Computed values

O2 interstitial in amorphous In-Zn oxide with a cation ratio of In:Zn = 1:3, site next to a void, relaxing at q = 0 to triplet O2 with one O–Zn bond of 2.30 Å and no metal bond on the other O
functional: DD-PBE0
remark: a learned potential made the glass; not checked against measurements, and a related check on crystals missed; one site in one model
effective U parameter (correlation energy): 0.26 eV

wurtzite ZnO alloyed with Ca at 8.33% of the cation sites, (0001) film, in-plane biaxial strain 0%, a single quasi-random Zn44Ca4O48 configuration
functional: PBEsol
remark: not checked against measurements
thickness-mode electromechanical coupling coefficient kt²: 9.9 %

4H-SiC:N (P63mc, 1.56% of C sites, [N] = 7.6×10²⁰ cm⁻³), uncharged dopants in a regular array, each on a quasi-cubic site next to 4 silicon atoms, r2SCAN lattice as before doping, 3m symmetry at the dopant, SOC ignored
functional: HSE06 on r2SCAN geometries
remark: this method missed its lab check; another form is close in energy, and other methods may prefer it
calculated host band gap change from the same number of free electrons alone (jellium countercharge, no dopant atoms): -0.026 eV
electron optical effective mass (undoped host, same electron concentration, jellium background): 0.408 m_0
bare free-carrier plasmon energy of the impurity-free host with the same number of added electrons in jellium: 1.60 eV

low-density a-InGaZnO4 (ρ = 5.53 g/cm³), Ga atom (bonded to 4 O; 3.10 Å from the defect) at an O vacancy holding one H (charge -1; as H on metal; the missing O was bonded to 1 In, 1 Ga and 1 Zn; nearest metals Ga at 1.8 Å, Zn at 1.9 Å, In at 2.6 Å, Ga at 2.8 Å and Ga at 3.4 Å)
functional: HSE06 on r2SCAN geometries
remark: such values missed their lab check; a learned potential made the glass; metals trap two of the electrons, and in HSE06 such forms are almost never as stable as charge +1
C_Q (e²qQ/h) of ⁷¹Ga: 10.6 MHz

clean (-111) face of ZrO2 in the monoclinic phase, surface O atom (bonded to 3 Zr, and to C of the adsorbate; 0.3 Å below the adsorbate-free surface's top heavy atom) beside intact adsorbed HCOOH, coverage = 0.75/nm2
functional: r2SCAN+rVV10
remark: at best metastable, as a reacted form is lower
shortest O–Zr bond length: 2.23 Å
length of the longest oxygen–zirconium bond: 2.50 Å
interatomic distance of the O-C bond (substrate to adsorbate): 1.41 Å

Al(C2H5)I2* → AlI2* + C2H5* on Al-terminated γ-TiAl(110)
functional: rev-vdW-DF2
remark: this method puts whole depositions too far uphill
energy of reaction with all species adsorbed separately: 0.15 eV

rutile SnO2 (space group P42/mnm), nitrogen substituting for oxygen, charge +3, spin 1, about C1 symmetry, nucleus: Sn with 4 O at 1.92 to 2.07 Å and 1 N at 2.22 Å, 2.22 Å from the atom with the most spin
functional: HSE06
remark: this charge is never the stable one
site spin magnetisation (Voronoi-cell integration): 0.022 electrons
net s-electron spin within the atom's projector augmented-wave sphere: 0.004 electrons
net p-electron spin within the atom's projector augmented-wave sphere: 0.011 electrons
d contribution to the site's PAW-sphere spin magnetisation: 0.018 electrons
f component of the site's PAW-sphere spin magnetisation: 0.007 electrons

antiperovskite La3PbC, DFT-r2SCAN optimised crystal structure
functional: HSE06
product of bulk resistivity and electron mean free path, ρ₀λ, for constant mean free path: 25.5 ×10⁻¹⁶ Ω m²

gas-phase electron-impact dissociative ionization Sn(O)H + e⁻ → O⁺ + SnH + 2e⁻
functional: CCSD(T)//ωB97X-D3(BJ)
remark: not checked against measurements
thermodynamic energy threshold E_thr at 0 K: 17.06 eV

Y–O bond cleavage by H3PO4 in the yttrium silicate cluster model Y(OH)2(H2O)-OSi(OH)3 in aqueous solution, 1 M etchant, 3 more waters treated explicitly, bond from the metal to the incoming group forms first
functional: r2SCAN-D4/SMD//B3LYP-D4
remark: this method missed its lab check; includes the metal's uptake of water; the metal may hold too few waters; forms with a further bridge, which can be much lower, were left out
complexation free energy at 25 °C (reactant complex minus separated reactants): -103.2 kJ mol⁻¹
G_rel of the 1st TS (forming Y–O bond, 25 °C, zero at separated reactants): -90.8 kJ mol⁻¹
relative Gibbs energy of intermediate 1 (bond intact, new group other than H2O on the metal center, 25 °C, separated reactants = 0): -130.3 kJ mol⁻¹
ΔG(TS2, 2 H transfers) vs. separated reactants at 25 °C: -120.3 kJ mol⁻¹
free energy of intermediate 2, with the bond unbroken and a new non-aqua ligand on the metal centre, relative to the isolated reactants at 25 °C: -120.4 kJ mol⁻¹
ΔG of the product complex vs. separated reactants (25 °C): -103.6 kJ mol⁻¹

ordered Ga0.125Al0.875N (space group Cm), tantalum interstitial, ordered alloy, elemental reference states for all atomic chemical potentials
functional: HSE06
remark: a lower state may be missing; a hybrid suits this metal reservoir poorly; not checked against measurements
defect formation energy with EF halfway between the VBM and CBM: 9.14 eV
lowest-formation-energy charge state at midgap: 3 e
E_f(q = +3, EF = E_VBM): 1.29 eV
E_f(q = +2, EF = E_VBM): 4.25 eV
E_f(q = +1, EF = E_VBM): 7.22 eV

In-Ga-Zn oxide (amorphous, 1:1:4 metal atomic ratio), Zn atom (neighbours O at 1.92, 2.01 and 2.01 Å; H at 1.66 Å; nearest metal Zn at 2.57 Å; 1.66 Å from the defect) at interstitial H (charge -1; as H on metal; nearest metals Zn at 1.7 Å, Zn at 1.8 Å, Zn at 2.4 Å, Zn at 2.6 Å and Zn at 2.6 Å)
functional: LAK on r2SCAN geometries
remark: such values missed their lab check; a learned potential made the glass; usually not the lowest form at this charge
⁶⁷Zn quadrupole coupling constant (C_Q): -20.0 MHz
electric-field-gradient (EFG) asymmetry η: 0.29